We ran DFT-r2SCAN on CuAl4As2 (R-3m) and found that its magnetic moment is 0.0 μB/atom.

We ran r2SCAN+U on chromous fluoride (Pbca, No. 61) and found that its magnetic moment is 1.3 μB/atom.